First-principles data

[r2SCAN] AlSc (Pm-3m, no. 221), freestanding 0.51-nm-thick (100)-oriented thin film, conduction along [011] at 300 K, 3 layers of atoms, each face ending in aluminum (remark: not checked against measurements; another spin state competes): ballistic conductance per width (Fermi level shifted by -0.2 eV) = 6.47 G₀/nm, ballistic conductance per width (Fermi level shifted by -0.1 eV) = 5.86 G₀/nm, ballistic conductance per width (Fermi level shifted by +0.1 eV) = 4.39 G₀/nm, ballistic conductance per width (Fermi level shifted by +0.2 eV) = 3.76 G₀/nm
[RPBE on rescaled r2SCAN geometries] Al3Hf (I4/mmm, no. 139), freestanding 1.41-nm-thick (112)-oriented thin film, D0₂₂ (tI8) phase, 6-atomic-layer film, temperature 300 K, current flowing along [11-1] (remark: not checked against measurements): ballistic conductance per width (Fermi level shifted by -0.2 eV) = 7.05 G₀/nm, ballistic conductance per width (Fermi level shifted by -0.1 eV) = 6.40 G₀/nm, ballistic conductance per width (Fermi level shifted by +0.1 eV) = 7.18 G₀/nm, ballistic conductance per width (Fermi level shifted by +0.2 eV) = 6.23 G₀/nm
[PBEsol + non-self-consistent spin-orbit coupling on rescaled r2SCAN geometries] Pd2Al3 (P-3m1), free-standing 1.9 nm thick (10-10) film, 16 atomic layers, both faces Al-terminated, 300 K, current along [1-210] (remark: not checked against measurements): ballistic conductance per width = 11.4 G₀/nm, ballistic conductance per cross-sectional area = 0.467 ×10¹⁵ S/m², ratio to the bulk's ballistic conductance per area = 0.842, ratio to the bulk's conductivity (at the same constant relaxation time) = 0.721
[RPBE on rescaled r2SCAN geometries] CoSi (P213, no. 198), freestanding 0.76-nm-thick (111)-oriented thin film, asymmetric 12-layer slab, Co-terminated top cut 0.71 Å above the underlying Si layer, ordered Cl adlayer of 3 atoms nm⁻² on top, 300 K, transport direction [1-21] (remark: not checked against measurements; functionals differ widely on its moments): ballistic conductance per width (Fermi level shifted by -0.2 eV) = 1.91 G₀/nm, ballistic conductance per width (Fermi level shifted by -0.1 eV) = 2.06 G₀/nm, ballistic conductance per width (Fermi level shifted by +0.1 eV) = 3.13 G₀/nm, ballistic conductance per width (Fermi level shifted by +0.2 eV) = 2.03 G₀/nm
[PBEsol on rescaled r2SCAN geometries] Cu3Al (Pmmn), free-standing 1.47 nm thick (100) film, with the a axis shorter than b, 7 atomic layers, 300 K, current along [001] (remark: not checked against measurements): ballistic conductance per width (Fermi level shifted by -0.2 eV) = 15.4 G₀/nm, ballistic conductance per width (Fermi level shifted by -0.1 eV) = 15.8 G₀/nm, ballistic conductance per width (Fermi level shifted by +0.1 eV) = 17.1 G₀/nm, ballistic conductance per width (Fermi level shifted by +0.2 eV) = 17.0 G₀/nm
[PBEsol on rescaled r2SCAN geometries] Si2Ta (P6222, no. 180), freestanding 0.87-nm-thick (0001)-oriented thin film, 4-atomic-layer film with current flowing along [10-10] at 300 K (remark: not checked against measurements): ballistic conductance per width (Fermi level shifted by -0.2 eV) = 6.33 G₀/nm, ballistic conductance per width (Fermi level shifted by -0.1 eV) = 6.24 G₀/nm, ballistic conductance per width (Fermi level shifted by +0.1 eV) = 6.57 G₀/nm, ballistic conductance per width (Fermi level shifted by +0.2 eV) = 6.22 G₀/nm
[RPBE on rescaled r2SCAN geometries] AsNb (I41md, no. 109), freestanding 0.68-nm-thick (112)-oriented thin film, 6 atomic planes, asymmetric terminations, Nb-terminated upper surface with an ordered array of 3.2 Cl adatoms per nm², 300 K, current parallel to [1-10] (remark: not checked against measurements; functionals differ widely on its moments; very sensitive to the Fermi level): ballistic conductance per width = 1.15 G₀/nm, ballistic conductance per cross-sectional area = 0.130 ×10¹⁵ S/m², ratio to the bulk's ballistic conductance per area = 2.16, ratio to the bulk's conductivity (at the same constant relaxation time) = 0.758, share of the ballistic conductance in the majority spin channel = 52 %
[RPBE on rescaled r2SCAN geometries] AsTa (I41md, no. 109), freestanding 2.93-nm-thick (001)-oriented thin film, 20 atomic layers thick, inequivalent surfaces, Ta termination on top, in-plane current along the less conductive <100> direction at 300 K (remark: not checked against measurements): ballistic conductance per width (Fermi level shifted by -0.2 eV) = 11.3 G₀/nm, ballistic conductance per width (Fermi level shifted by -0.1 eV) = 9.65 G₀/nm, ballistic conductance per width (Fermi level shifted by +0.1 eV) = 4.81 G₀/nm, ballistic conductance per width (Fermi level shifted by +0.2 eV) = 4.53 G₀/nm
[r2SCAN] Ti (P63/mmc, no. 194), freestanding 1.78-nm-thick (10-11)-oriented thin film, thickness 16 atomic layers, two Ti-terminated surfaces, each cut 0.37 Å above the underlying layer, T = 300 K, I ∥ [11-2-3] (remark: not checked against measurements; magnetic here, unlike the bulk, perhaps spuriously; functionals differ widely on its moments): ballistic conductance per width = 8.07 G₀/nm, ballistic conductance per cross-sectional area = 0.351 ×10¹⁵ S/m², ratio to the bulk's ballistic conductance per area = 0.525, ratio to the bulk's conductivity (at the same constant relaxation time) = 0.380, share of the ballistic conductance in the majority spin channel = 46 %
[PBEsol + non-self-consistent spin-orbit coupling on rescaled r2SCAN geometries] W (Im-3m, no. 229), freestanding 1.12-nm-thick (110)-oriented thin film, slab of 5 atomic layers, ordered O adlayer (7 atoms/nm²) on the top surface, 300 K, transport along [001] (remark: not checked against measurements): ballistic conductance per width = 10.8 G₀/nm, ballistic conductance per cross-sectional area = 0.753 ×10¹⁵ S/m², ratio to the bulk's ballistic conductance per area = 0.846, ratio to the bulk's conductivity (at the same constant relaxation time) = 0.589, ratio to the clean film's ballistic conductance (along the same crystal direction) = 0.671
[r2SCAN] Ru2Al3 (I4/mmm), free-standing 2.86 nm thick (001) film, 20 atomic layers, both faces Al-terminated and cut 1.26 Å above the next Ru layer, 300 K, current along [010] (remark: not checked against measurements): ballistic conductance per width (Fermi level shifted by -0.2 eV) = 20.2 G₀/nm, ballistic conductance per width (Fermi level shifted by -0.1 eV) = 18.8 G₀/nm, ballistic conductance per width (Fermi level shifted by +0.1 eV) = 16.9 G₀/nm, ballistic conductance per width (Fermi level shifted by +0.2 eV) = 16.0 G₀/nm
[PBEsol + non-self-consistent spin-orbit coupling on rescaled r2SCAN geometries] NTa (P-6m2, no. 187), freestanding 1.3-nm-thick (0001)-oriented thin film, 9-atomic-layer slab, Ta termination on both surfaces, ordered F overlayer adsorbed on the upper one at a coverage of 6.7 atoms/nm², 300 K, current ∥ [1-100] (remark: not checked against measurements; a slightly lower magnetic state may exist): ballistic conductance per width (Fermi level shifted by -0.2 eV) = 5.89 G₀/nm, ballistic conductance per width (Fermi level shifted by -0.1 eV) = 5.33 G₀/nm, ballistic conductance per width (Fermi level shifted by +0.1 eV) = 4.33 G₀/nm, ballistic conductance per width (Fermi level shifted by +0.2 eV) = 3.69 G₀/nm
[r2SCAN] AuAl2 (Fm-3m), free-standing 1.73 nm thick (111) film, 15 atomic layers, both faces Al-terminated and cut 0.87 Å above the next Au layer, 300 K, current along [10-1] (remark: not checked against measurements): ballistic conductance per width = 13.5 G₀/nm, ballistic conductance per cross-sectional area = 0.604 ×10¹⁵ S/m², ratio to the bulk's ballistic conductance per area = 0.848, ratio to the bulk's conductivity (at the same constant relaxation time) = 0.692
[PBEsol + non-self-consistent spin-orbit coupling on rescaled r2SCAN geometries] NTa2 (P-3m1, no. 164), freestanding 1.17-nm-thick (01-11)-oriented thin film, slab of 15 atomic planes cleaved to leave Ta 0.18 Å above the underlying N plane on each face, conduction along [2-1-10] at 300 K (remark: not checked against measurements): ballistic conductance per width = 8.38 G₀/nm, ballistic conductance per cross-sectional area = 0.557 ×10¹⁵ S/m², ratio to the bulk's ballistic conductance per area = 0.851, ratio to the bulk's conductivity (at the same constant relaxation time) = 0.590
[PBEsol on rescaled r2SCAN geometries] CW (P-6m2, no. 187), freestanding 1.28-nm-thick (0001)-oriented thin film, 9-atomic-layer slab, W termination on both surfaces, ordered N overlayer adsorbed on the upper one at a coverage of 6.8 atoms/nm², 300 K, current ∥ [11-20] (remark: not checked against measurements): ballistic conductance per width (Fermi level shifted by -0.2 eV) = 8.37 G₀/nm, ballistic conductance per width (Fermi level shifted by -0.1 eV) = 8.22 G₀/nm, ballistic conductance per width (Fermi level shifted by +0.1 eV) = 7.18 G₀/nm, ballistic conductance per width (Fermi level shifted by +0.2 eV) = 6.39 G₀/nm
[r2SCAN] Si2W (I4/mmm, no. 139), freestanding 2.95-nm-thick (110)-oriented thin film, 13-atomic-layer film with current flowing along [1-10] at 300 K (remark: not checked against measurements): ballistic conductance per width (Fermi level shifted by -0.2 eV) = 9.67 G₀/nm, ballistic conductance per width (Fermi level shifted by -0.1 eV) = 7.44 G₀/nm, ballistic conductance per width (Fermi level shifted by +0.1 eV) = 10.0 G₀/nm, ballistic conductance per width (Fermi level shifted by +0.2 eV) = 11.0 G₀/nm
[PBEsol on rescaled r2SCAN geometries] CTa (Fm-3m, no. 225), freestanding 1.34-nm-thick (100)-oriented thin film, 6-atomic-layer film with current flowing along [001] at 300 K (remark: not checked against measurements): ballistic conductance per width (Fermi level shifted by -0.2 eV) = 14.5 G₀/nm, ballistic conductance per width (Fermi level shifted by -0.1 eV) = 14.8 G₀/nm, ballistic conductance per width (Fermi level shifted by +0.1 eV) = 15.3 G₀/nm, ballistic conductance per width (Fermi level shifted by +0.2 eV) = 16.4 G₀/nm
[PBEsol on rescaled r2SCAN geometries] RuAl (Pm-3m), free-standing 1.12 nm thick (111) film, 13 atomic layers, both faces Al-terminated, with 6.5 O atoms/nm² adsorbed in an ordered layer on the top face, 300 K, current along [1-21] (remark: not checked against measurements): ballistic conductance per width (Fermi level shifted by -0.2 eV) = 9.71 G₀/nm, ballistic conductance per width (Fermi level shifted by -0.1 eV) = 8.88 G₀/nm, ballistic conductance per width (Fermi level shifted by +0.1 eV) = 6.59 G₀/nm, ballistic conductance per width (Fermi level shifted by +0.2 eV) = 6.25 G₀/nm
[PBEsol on rescaled r2SCAN geometries] NTi (Fm-3m, no. 225), freestanding 5.08-nm-thick (100)-oriented thin film, 24-atomic-layer film with current flowing along [011] at 300 K (remark: not checked against measurements): ballistic conductance per width = 80.0 G₀/nm, ballistic conductance per cross-sectional area = 1.23 ×10¹⁵ S/m², ratio to the bulk's ballistic conductance per area = 0.969, ratio to the bulk's conductivity (at the same constant relaxation time) = 0.930
[PBEsol on rescaled r2SCAN geometries] RuSi (Pm-3m, no. 221), freestanding 1.86-nm-thick (110)-oriented thin film, 9-atomic-layer film with current flowing along [001] at 300 K (remark: not checked against measurements): ballistic conductance per width = 16.3 G₀/nm, ballistic conductance per cross-sectional area = 0.682 ×10¹⁵ S/m², ratio to the bulk's ballistic conductance per area = 1.50, ratio to the bulk's conductivity (at the same constant relaxation time) = 1.07
[RPBE on rescaled r2SCAN geometries] Al3Zr (I4/mmm), free-standing 2.8 nm thick (001) film, D023 structure, 19 atomic layers, both faces Al-terminated and cut 2.14 Å above the next Al/Zr layer, 300 K, current along [010] (remark: not checked against measurements): ballistic conductance per width = 16.7 G₀/nm, ballistic conductance per cross-sectional area = 0.458 ×10¹⁵ S/m², ratio to the bulk's ballistic conductance per area = 1.07, ratio to the bulk's conductivity (at the same constant relaxation time) = 0.972
[RPBE on rescaled r2SCAN geometries] NiSi (Pnma), free-standing 1.11 nm thick (001) film, 16 atomic layers, both faces Si-terminated and cut 0.59 Å above the next Ni layer, with 5.9 H atoms/nm² adsorbed in an ordered layer on the top face, 300 K, current along [010] (remark: not checked against measurements): ballistic conductance per width = 8.05 G₀/nm, ballistic conductance per cross-sectional area = 0.551 ×10¹⁵ S/m², ratio to the bulk's ballistic conductance per area = 0.979, ratio to the bulk's conductivity (at the same constant relaxation time) = 0.739, ratio to the clean film's ballistic conductance (along the same crystal direction) = 1.02
[PBEsol on rescaled r2SCAN geometries] NbP (I41md, no. 109), freestanding 1.09-nm-thick (112)-oriented thin film, 10 atomic planes, asymmetric terminations, Nb-terminated upper surface with an ordered array of 3.4 F adatoms per nm², 300 K, current parallel to [1-10] (remark: not checked against measurements; functionals differ widely on its moments): ballistic conductance per width (Fermi level shifted by -0.2 eV) = 1.84 G₀/nm, ballistic conductance per width (Fermi level shifted by -0.1 eV) = 2.40 G₀/nm, ballistic conductance per width (Fermi level shifted by +0.1 eV) = 3.71 G₀/nm, ballistic conductance per width (Fermi level shifted by +0.2 eV) = 3.98 G₀/nm
[r2SCAN] Al2Pt (Fm-3m, no. 225), freestanding 0.63-nm-thick (110)-oriented thin film, 3-atomic-layer film with current flowing along [001] at 300 K (remark: not checked against measurements): ballistic conductance per width (Fermi level shifted by -0.2 eV) = 5.29 G₀/nm, ballistic conductance per width (Fermi level shifted by -0.1 eV) = 6.68 G₀/nm, ballistic conductance per width (Fermi level shifted by +0.1 eV) = 6.52 G₀/nm, ballistic conductance per width (Fermi level shifted by +0.2 eV) = 5.55 G₀/nm
[r2SCAN] Ru2Si (Pnma), free-standing 0.8 nm thick (010) film, 4 atomic layers, 300 K, current along [100] (remark: not checked against measurements): ballistic conductance per width (Fermi level shifted by -0.2 eV) = 3.21 G₀/nm, ballistic conductance per width (Fermi level shifted by -0.1 eV) = 3.70 G₀/nm, ballistic conductance per width (Fermi level shifted by +0.1 eV) = 4.00 G₀/nm, ballistic conductance per width (Fermi level shifted by +0.2 eV) = 4.40 G₀/nm
[r2SCAN] MoP (P-6m2, no. 187), freestanding 0.65-nm-thick (11-20)-oriented thin film, slab of 4 atomic layers, ordered O adlayer (5.6 atoms/nm²) on the top surface, 300 K, transport along [0001] (remark: not checked against measurements; a lower magnetic state may have been missed; magnetic here, unlike the bulk, perhaps spuriously; functionals differ widely on its moments; very sensitive to the Fermi level; another spin state competes): ballistic conductance per width (Fermi level shifted by -0.2 eV) = 4.31 G₀/nm, ballistic conductance per width (Fermi level shifted by -0.1 eV) = 3.49 G₀/nm, ballistic conductance per width (Fermi level shifted by +0.1 eV) = 4.04 G₀/nm, ballistic conductance per width (Fermi level shifted by +0.2 eV) = 5.01 G₀/nm
[PBEsol on rescaled r2SCAN geometries] Au (Fm-3m, no. 225), freestanding 0.71-nm-thick (111)-oriented thin film, slab of 3 atomic layers, ordered O adlayer (6.8 atoms/nm²) on the top surface, 300 K, transport along [10-1] (remark: not checked against measurements; partly reconstructed from the ideal cut): ballistic conductance per width = 4.67 G₀/nm, ballistic conductance per cross-sectional area = 0.512 ×10¹⁵ S/m², ratio to the bulk's ballistic conductance per area = 0.558, ratio to the bulk's conductivity (at the same constant relaxation time) = 0.399, ratio to the clean film's ballistic conductance (along the same crystal direction) = 0.513
[PBEsol on rescaled r2SCAN geometries] TiAl (P4/mmm), free-standing 2.95 nm thick (110) film, indices of the four-atom cell, 21 atomic layers, both faces Al-terminated, 300 K, current along [001] (remark: not checked against measurements; functionals differ widely on its moments): ballistic conductance per width (Fermi level shifted by -0.2 eV) = 25.0 G₀/nm, ballistic conductance per width (Fermi level shifted by -0.1 eV) = 24.6 G₀/nm, ballistic conductance per width (Fermi level shifted by +0.1 eV) = 25.3 G₀/nm, ballistic conductance per width (Fermi level shifted by +0.2 eV) = 25.4 G₀/nm
[r2SCAN] Al3Sc (Pm-3m, no. 221), freestanding 3.07-nm-thick (111)-oriented thin film, slab of 13 atomic layers, ordered O adlayer (3.5 atoms/nm²) on the top surface, 300 K, transport along [10-1] (remark: not checked against measurements): ballistic conductance per width = 14.4 G₀/nm, ballistic conductance per cross-sectional area = 0.363 ×10¹⁵ S/m², ratio to the bulk's ballistic conductance per area = 0.635, ratio to the bulk's conductivity (at the same constant relaxation time) = 0.423, ratio to the clean film's ballistic conductance (along the same crystal direction) = 0.963
[PBEsol + non-self-consistent spin-orbit coupling on rescaled r2SCAN geometries] RhSi (Pnma), free-standing 0.93 nm thick (010) film, 6 atomic layers, 300 K, current along [100] (remark: not checked against measurements): ballistic conductance per width (Fermi level shifted by -0.2 eV) = 2.67 G₀/nm, ballistic conductance per width (Fermi level shifted by -0.1 eV) = 2.30 G₀/nm, ballistic conductance per width (Fermi level shifted by +0.1 eV) = 3.21 G₀/nm, ballistic conductance per width (Fermi level shifted by +0.2 eV) = 3.42 G₀/nm
[r2SCAN] TiSi (Pnma), free-standing 1.95 nm thick (100) film, 24 atomic layers, both faces Ti-terminated and cut 0.86 Å above the next Si layer, 300 K, current along [001] (remark: not checked against measurements; very sensitive to the Fermi level): ballistic conductance per width = 4.82 G₀/nm, ballistic conductance per cross-sectional area = 0.191 ×10¹⁵ S/m², ratio to the bulk's ballistic conductance per area = 0.824, ratio to the bulk's conductivity (at the same constant relaxation time) = 0.513
[PBEsol on rescaled r2SCAN geometries] PdSi (Pnma, no. 62), freestanding 0.52-nm-thick (010)-oriented thin film, 3-atomic-layer film with current flowing along [100] at 300 K (remark: not checked against measurements): ballistic conductance per width = 2.41 G₀/nm, ballistic conductance per cross-sectional area = 0.363 ×10¹⁵ S/m², ratio to the bulk's ballistic conductance per area = 0.601, ratio to the bulk's conductivity (at the same constant relaxation time) = 0.277